Simulation summary

m-hafnia, scandium incorporated on the hafnium sublattice, charge +1, spin 1, about C1 symmetry, nucleus: Hf with 7 O at 2.04 to 2.24 Å, 2.16 Å from the atom with the most spin by DD-PBE0 on HSE06 geometries (remark: a lower, rearranged state exists; the isotropic part lacks core polarization) -> ¹⁷⁷Hf Fermi contact hyperfine interaction -8.71 MHz, ¹⁷⁷Hf anisotropic hyperfine parameter b (A∥ = a + 2b) -0.39 MHz
H-covered Si(001)-2×1, band of the Ge-B stretch of BH2 bonded to two Ge (mixed with the skeletal bend at GeH bonded to B, Ge and two Si; the higher in wavenumber of 2 such; one mode per cell) at the reacting site after the step BH3(g) + H* → BH2* + H2(g) (at a surface Ge atom next to Ge), 2.4 nm² cell by r²SCAN+rVV10 (remark: the product may have lower forms) -> proportion of the band due to the named motion 65 %
Mo at the Σ3 (112) symmetric tilt boundary with a [1-10] tilt axis in fcc copper, substituting for Cu, 3.19 solute atoms per nm² by LDA (remark: the functionals differ on the solute's moment) -> local magnetic moment on the Mo solute 0.00 Bohr magnetons
W(110) with one threefold-site O atom per two top-layer W atoms (2×1 periodicity), surface W atom (bonded to H, O and 10 W, and to O of the adsorbate; 1.1 Å below the adsorbate-free surface's top heavy atom) beside the adsorbed product of the step MeOH → OMe* + H* (MeOH dissociates at a bond to H), coverage 0.88 per nm² by r²SCAN on r²SCAN+rVV10 geometries (remark: the product may have lower forms) -> Bader atomic charge q(W) in the electronic ground state 0.73 e, Bader charge on core-ionised W, counting the hole's positive charge 0.17 e
iridium dioxide (P42/mnm), germanium incorporated on the iridium sublattice, rich limits set by the pure elements or spontaneous vacancies, ignoring other compounds by PBEsol on r²SCAN geometries (remark: not checked against measurements) -> heat of solution of bulk germanium at the Ir-rich limit -2.22 eV, heat of solution of bulk germanium at the O-rich limit -4.88 eV
hydroxylated α-Al2O3(0001), with 5.1 terminal OH and 5.1 bridging OH per nm², surface Al atom (bonded to 4 O, and to N of the adsorbate; 1.6 Å below the adsorbate-free surface's top heavy atom) beside intact adsorbed aniline, coverage 0.73 per nm² by r²SCAN+rVV10 (remark: at best metastable, as a reacted form is lower; a bond of the surface opens) -> shortest Al–O bond length 1.73 Å, longest Al–O bond length 2.02 Å, r(Al_surf–N_ads) 2.03 Å
bare Pd(111), ordered monolayer of the thiol C12H26S (R-SH → RS* + ½ H2, R = dodecyl) by optB88-vdW on rev-vdW-DF2 geometries (remark: this kind of calculation missed its lab check; r2SCAN+rVV10's magnetism here may be an artefact) -> molecular areal density of lowest energy per molecule (candidates 3.81, 4.36 and 5.09) 3.81 molecules/nm²
β-Si3N4 (0001) surface without adsorbates, C atom (bonded to O and 2 C, and to N of the surface; one of 2 alike) of intact adsorbed hexafluoroacetylacetone (enol), coverage 0.67 per nm² by HSE06 ΔSCF on r²SCAN+rVV10 geometries (remark: its lab check passed, but had no case like this; the surface is metastable, as it has a lower form; at best metastable, as a reacted form is lower) -> binding energy E_b of the carbon 1s level with respect to the vacuum level of the surface without adsorbates (calibrated to one measured line) 294.20 eV